## (101̄0) surface of AlN with one NH₂ group bound to each outermost aluminum atom and one hydrogen atom to each outermost nitrogen atom, C atom (bonded to 3 H and Ga; C-Ga 2.00 Å; one of 2 alike) of intact adsorbed GaMe3, adsorbed at a surface density of 1.08 × 10¹⁴ per cm²
HSE06 ΔSCF on r2SCAN+rVV10 geometries results
remark: not checked against measurements
C 1s XPS chemical shift vs. gas-phase Ga(CH3)3 (C bonded to 3 H and Ga): -2.12 eV

## a shorted capacitor of wurtzite Al0.67Sc0.33N (0001) on Mo(110) and under Ru(0001), 8 cation planes thick, ordered alloy with zigzag chains of the rarer cation, bcc Mo and hcp Ru strained to fit the film, abrupt single-domain model, at the bottom electrode
RPBE on r2SCAN+rVV10 geometries results
remark: the same calculation in r2SCAN+rVV10 missed its lab check; includes any change in the interface's bonding
electron barrier with polarization pointing away from the electrode minus that with it pointing toward the electrode: -0.27 eV

## reaction Hf(NH3)Cp2Cl2* → Hf(NH3)Cp2Cl* + Cl* on Hf/N-terminated HfN(100)
r2SCAN+rVV10//rev-vdW-DF2 results
remark: the same calculation in rev-vdW-DF2 missed its lab check; no saddle, as the path falls straight to the products
top of the proposed energy profile, referenced to the adsorbed reactant: 0.33 eV

## Al₃Hf [I4/mmm, No. 139], isolated [110] nanowire with a diameter of 0.79 nm, made, D022, Al₁₂Hf₄ per repeat unit (16 atoms), T = 300 K, conduction along the nanowire axis
PBEsol on rescaled r2SCAN geometries results
remark: not checked against measurements; run without spin, though it may be magnetic
conductance in the ballistic limit: 2.02 G₀
specific ballistic conductance Gb/A: 0.320 ×10¹⁵ S/m²
ballistic conductance per unit area relative to bulk: 0.692
conductivity ratio σ/σ_bulk assuming equal, constant relaxation times: 0.307

## amorphous InGaZnO4 of low density (5.53 g/cm³), In atom (with a share of the trapped electrons; neighbours O at 2.18, 2.20, 2.29, 2.33 and 2.41 Å; nearest metal In at 3.11 Å; 1.89 Å from the defect) at an O vacancy with one H 2.6 Å away (charge -1; as H on metal; the missing O was bonded to 2 In and 1 Zn; the metals nearest to the vacant site are In at 1.5 Å, In at 1.9 Å, Zn at 3.3 Å, Zn at 3.4 Å and Zn at 3.5 Å)
LAK ΔSCF on r2SCAN geometries results
remark: not checked against measurements; a learned potential made the glass; the structure isn't a minimum in HSE06; metals trap two of the electrons, and in HSE06 such forms are almost never as stable as charge +1; without the cell's charged background, about 0.2 eV higher per unit of positive charge
EB(In 3d) − ⟨EB(In 3d, defect-free film)⟩: 0.07 eV

## loss of one O atom from adsorbed PtO(CH₂CHCH₂) to the Pt(111) surface, leaving Pt(CH₂CHCH₂)* and O*
harmonic transition-state theory on optB88-vdW//rev-vdW-DF2 results
remark: the same calculation in rev-vdW-DF2 missed its lab check on barriers
base-10 logarithm of the forward reaction rate constant in s⁻¹ at 200 °C: 12.4
base-10 logarithm of the forward reaction rate constant in s⁻¹ at 300 °C: 12.5
base-10 logarithm of the forward reaction rate constant in s⁻¹ at 400 °C: 12.5
log10 of the site-normalized backward rate constant in s⁻¹ at unit coverages, 300 °C: 8.3

## RuO₂ [P4₂/mnm, No. 136], Cl interstitial migration, stable configuration: substitutional Cl on the O sublattice plus the ejected O atom
PBEsol on rescaled r2SCAN geometries results
remark: not checked against measurements; run without spin, though r2SCAN would give the crystal moments; an unconverged hop may be higher; reaching this path from the most stable site may cost more
diffusion barrier along [001] without ZPE correction: 0.61 eV
diffusion barrier along [001] with r2SCAN zero-point correction: 0.59 eV

## HfZrO₄ [Pc, No. 7], Si on the Hf site adjacent to an O interstitial, polar o-phase, (001) planes stacked Hf/Zr/Hf/Zr, q = +1, spin state S = 1/2, local symmetry ~C1
DD-PBE0 on HSE06 geometries results
remark: this charge is never the stable one
total spin population on the Hf atoms: 0.01 electrons
total spin population on the O atoms: 1.00 electrons
total spin population on the Si atoms: -0.01 electrons
total spin population on the Zr atoms: 0.00 electrons

## ZrC [Fm3̄m, No. 225], Ag diffusing by the vacancy mechanism, on the Zr sublattice, in a pair with one Zr vacancy
PBEsol on r2SCAN geometries results
remark: the same calculation in r2SCAN missed its lab check; a lower resting form isn't counted; an upper bound; a lower path may be missing
activation energy for diffusion with a frozen-in vacancy concentration: 1.14 eV

## amorphous InZnO_x (In/Zn = 1/3), O atom (bonded to 2 In and 2 Zn; 3.23 Å from the defect) at an O vacancy (charge +2; the missing O was bonded to 2 In and 2 Zn; nearest metals Zn at 2.1 Å, Zn at 2.5 Å, In at 2.5 Å, Zn at 2.9 Å and In at 2.9 Å)
HSE06 on r2SCAN geometries results
remark: such values missed their lab check; a learned potential made the glass; includes a lasting rearrangement of the glass
C_Q(¹⁷O): 1.45 MHz

## diamond cubic Si [Fd-3m], interstitial Cl, charge 0, spin 1/2, about C2 symmetry, nucleus: Si with 4 Si at 2.30 to 2.38 Å, 2.37 Å from the atom with the most spin, mean of 2 alike
DD-PBE0 on HSE06 geometries results
remark: the cell is far too small for this state; sensitive to the k-mesh
net spin within the atom's Voronoi cell: 0.019 electrons

## Si₃H₈* → SiH₃SiHSiH₃* + H* step on Si-terminated NiSi₂(111) at a PF₃ precoverage of 1.7 nm⁻², slab cell with a surface area of 1.15 nm²
optB88-vdW//rev-vdW-DF2 results
remark: the same calculation in rev-vdW-DF2 missed its lab check on clean surfaces' barriers; an adsorbed state may be short-lived
reverse activation barrier from the separately adsorbed products: 1.54 eV

## the aqueous oxidation of the Si-H bond of Si-H on the dimer of a nine-atom cage cut from Si(100) and capped with H (a cluster model of silicon) by H2O2 with F⁻, 3 further explicit waters, etchant at 1 mol/L, its parts already together, multistep oxidation
r2SCAN-D4/SMD//B3LYP-D4 results
remark: this method missed its lab check
activation free energy at 25 °C (largest rise from the reactants or any earlier minimum): 79.6 kJ/mol
log10 of the pseudo-first-order Eyring rate constant per bond in s⁻¹ at 25 °C and 1 mol/L preassociated etchant: -1.2

## aqueous Si(GeH₃)(OH)₂-GeH₃ + F⁻ reaction (Si–Ge cleavage, SiGe cluster model), 6 added explicit waters, c(etchant) = 1 mol/L, along the associative path
ωB97M-V/C-PCM//B3LYP-D4 results
remark: this method missed its lab check
free energy of the product complex with respect to the isolated reactants at 25 °C: -79.9 kJ/mol

## amorphous In-Ga-Zn-O (In:Ga:Zn = 1:4:1), Ga atom (bonded to 4 O at 1.82 to 1.90 Å), pristine, quenched model 8
r2SCAN with semicore states results
remark: such values missed their lab check; a learned potential made the glass
C_Q(⁷¹Ga): -18.0 MHz

## reaction NiCp(NO)* → Ni(Cp)* + NO* on Al-terminated NiAl(100)
harmonic transition-state theory on RPBE//rev-vdW-DF2 results
remark: it probably has a faster way to split; no saddle, as the path falls straight to the products
log10 of the site-normalized backward rate constant in s⁻¹ at unit coverages, 300 °C: -4.3
log10 of the reaction probability per gas-surface collision at 300 °C: 0.0

## gaseous GeCl3(OtBu), name: (tert-butoxy)trichlorogermane
G0W0@ωB97X-D3(BJ)//ωB97X-D3(BJ) results
remark: not checked against measurements
negative of the energy of occupied level 19 relative to vacuum, counted from the highest, degenerate levels grouped: 22.9 eV
negative of the energy of occupied level 20 relative to vacuum, counted from the highest, degenerate levels grouped: 25.2 eV
negative of the energy of occupied level 21 relative to vacuum, counted from the highest, degenerate levels grouped: 25.4 eV
negative of the energy of occupied level 22 relative to vacuum, counted from the highest, degenerate levels grouped: 26.4 eV
negative of the energy of occupied level 23 relative to vacuum, counted from the highest, degenerate levels grouped: 31.2 eV

## anatase cell of 16 TiO₂ units with 1 La and 1 Sb occupying Ti positions, most favorable arrangement found, cell and ions relaxed, space group Pm, axes referred to ideal anatase, a ≤ b
DFT (LDA) results
remark: the same calculation in PBEsol on the r2SCAN+rVV10 structure missed its lab check; functionals give different space groups
clamped-ion permittivity ε∞,a: 6.28
ε∞ (E ∥ b): 6.34
high-frequency relative permittivity parallel to the c axis: 5.75

## Cd-site-doped CdTe (F-43m) with 2.3×10²⁰ Na atoms per cm³ (1.56% of that sublattice), non-SOC calculation, ordered array of charge-neutral dopants, undoped r2SCAN+rVV10 cell parameters
LAK on r2SCAN geometries results
remark: not checked against measurements
calculated bandgap of the undoped material: 1.410 eV

## amorphous GaZnO_x (Ga/Zn = 1/1), Zn atom (bonded to 4 O and 1 H; to 4 O without the defect; 1.77 Å from the defect) at an O vacancy with one H 2.5 Å away (charge -1; as H on metal; the missing O was bonded to 1 Ga and 2 Zn; the metals nearest to the vacant site are Ga at 1.6 Å, Zn at 1.7 Å, Zn at 2.2 Å, Ga at 2.9 Å and Ga at 3.3 Å)
DFT (r2SCAN) results
remark: such values missed their lab check; a learned potential made the glass; metals trap two of the electrons
⁶⁷Zn NQCC (C_Q): 7.2 MHz
electric field gradient asymmetry parameter: 0.89

## N₂O* → N₂* + O* on Rh(111) precovered with 9.9 CO/nm², slab cell with a surface area of 1.01 nm²
RPBE//rev-vdW-DF2 results
remark: the saddle is mainly another motion than the bond's breaking
reverse activation barrier from the separately adsorbed products: 2.64 eV
apparent activation energy relative to the gas-phase reactant: 1.66 eV
ΔEa,app (covered − clean), with gas-phase reference states: 1.27 eV

## zinc-blende InP [F-43m], Ga on P's site, charge +3, spin 1/2, about Cs symmetry, nucleus: In with 4 P at 2.54 to 2.59 Å, 5.72 Å from the atom with the most spin, mean of 2 alike
r2SCAN on HSE06 geometries results
remark: this charge is never the stable one
net spin within the atom's Voronoi cell: 0.018 electrons

## α-cristobalite SiO2(101) with 4.9 single silanols per nm², etch step (*NH)SiF2(CH3) + H2O(g) → *NH2 + SiF2(CH3)(OH)(g) (H2O breaking the last Si-N back bond), 1.63 nm² cell
rev-vdW-DF2//r2SCAN+rVV10 results
remark: not checked against measurements
adsorption energy ΔE_ads of the unreacted species (more negative = more strongly bound): -0.64 eV
energy of the separated products relative to the separated reactants: -0.25 eV
relative energy of the adsorbed product state (separated reactants = 0): -0.66 eV
desorption energy of the gas-phase product: 0.41 eV

## surface reaction AlCl₃(ads) → AlCl₂(ads) + Cl(ads) on Al/Co-terminated CoAl(110) initially covered with PF₃ at 3.3 per nm², slab cell with a surface area of 0.91 nm²
rev-vdW-DF2 results
remark: this method missed its lab check on clean surfaces' barriers; further bonds break past the saddle
forward activation barrier from the adsorbed reactant: 0.34 eV
apparent activation energy relative to the gas-phase reactant: -1.56 eV
ΔEa,app (covered − clean), with gas-phase reference states: 0.04 eV